First-principles data

At the DFT (PBEsol) level, Ca₂Y₂O₄IBr (P4mm) (remark: doubtful) shows a hole mass (harmonic mean over directions) of 1.534 m_e.
According to HSE06 hybrid DFT, CrPt₄AuP (P4/mmm) has a calculated band gap of 0.00 eV.
According to PET-OMat-S (machine-learned potential), RhCo₇ (P6̄m2) (biaxial ε_∥ = -2.4%, (112̄0) plane) has a volume of 10.7 Å³/atom.
At the HSE06 hybrid DFT level, Ruddlesden–Popper La₃Co₂O₇ (remark: doubtful) shows a net moment of 0.08 μB/atom.
At the MACE-MPA-0 (machine-learned potential) level, Pt₅Al₆ (Immm) shows a volume of 15.3 Å³/atom.
According to PET-OMat-S (machine-learned potential), NiAuAl4 (P3m1) has a volume of 15.4 Å³/atom.
At the r2SCAN meta-GGA level, ZrInAl₂ (P4/mmm) shows an elastic constant C33 of 173.8 GPa, an elastic constant C44 of 53.76 GPa, a Poisson's ratio (Hill average) of 0.287, a longitudinal speed of sound in a polycrystal of 5.375 km/s, a transverse speed of sound in a polycrystal of 2.939 km/s and an elastic Debye temperature of 367.3 K.
According to B1WC, Na2BePbP2 (P3m1) (-3% biaxial strain in the (0001) plane) has a volume of 20.5 Å³/atom.
At the DFT-LDA level, NaBrF₆ (R3̄m) (remark: doubtful: the cell is unstable against strain in DFT) shows an elastic constant C11 of 19.23 GPa, an elastic constant C12 of 61.26 GPa, an elastic constant C13 of 27.43 GPa, an elastic constant C33 of 77.93 GPa and an elastic constant C44 of 10.90 GPa.
As measured, BeTe (F-43m) has a band gap of 2.8 eV (indirect). According to HSE03, NiAs-type BeTe (P6₃/mmc) has a calculated band gap of 0.00 eV.
According to DFT (PBEsol), Ni₃Co (P6₃/mmc) (biaxial ε_∥ = +2.4%, (0001) plane) has a volume of 10.7 Å³/atom.
At the r2SCAN meta-GGA level, BaSrHfS₄ (Cmmm) (biaxial ε_∥ = -0.5%, (001) plane) (remark: doubtful) shows a mean electron mass of 0.27 m_e.
At the r2SCAN meta-GGA level, Ti2Ta3Si4 (P21/c) (on the lattice of Hf2Ta3Si4) shows a density of states within about 0.4 eV of the Fermi level of 0.425 states/eV per atom.
At the PET-OMAD-S (machine-learned potential) level, Sc₂Bi₂TeSe (P4mm) (biaxial ε_∥ = +1%, (100) plane) shows a volume of 25.6 Å³/atom.
According to r2SCAN meta-GGA, IrNiCu3Al5 (P4mm) has a density of states within about 0.2 eV of the Fermi level of 0.285 states/eV per atom, a shear modulus (Hill average) of 61.11 GPa, a Young's modulus (Hill average) of 162.8 GPa, an elastic constant C11 of 204.2 GPa, an elastic constant C12 of 137.0 GPa and an elastic constant C13 of 149.9 GPa.
At the DFT-LDA level, CdRu₂P (Cmcm) (remark: doubtful: it includes the strain energy of another functional's geometry) shows an energy of formation of -0.27 eV/atom.